| Compound | System | Theory | Remark | Result |
|---|---|---|---|---|
| supported Sn_4 cluster on Mo(110) with a half-monolayer (2×1) adlayer of O in 3-fold hollows | most stable isomer lying flat on the surface | r²SCAN+rVV10 | - | closest Sn···Sn contact within the cluster 2.91 Å; distance to the nearest surface O atom 2.15 Å; Σq_Bader over the cluster atoms 1.45 e; Hirshfeld-partitioned net spin moment on the supported cluster 0.0 Bohr magnetons; E_adh (vs. isolated cluster at its as-adsorbed geometry, positive if bound) 7.49 eV |
| Sn_3 on TiN(111):F, with F in all sites of the next N layer | most stable isomer lying flat on the surface | r²SCAN+rVV10 | an idealized termination | closest Sn···Sn contact within the cluster 2.83 Å; distance to the nearest surface F atom 3.32 Å; Σq_Bader over the cluster atoms 0.11 e; Hirshfeld-partitioned net spin moment on the supported cluster 2.1 Bohr magnetons; E_adh (vs. isolated cluster at its as-adsorbed geometry, positive if bound) 0.42 eV |